Calculated properties

[PBE] Al1 Ni1 Ru1 Ti1 (P4mm, No. 99), (110) surface plane, 6.5 Å thick layer: DOS near E_F (about ±0.2 eV) = 0.501 states/eV per atom
[PBE] IrO2 (P42/mnm): DOS near E_F (about ±0.4 eV) = 0.497 states/eV per atom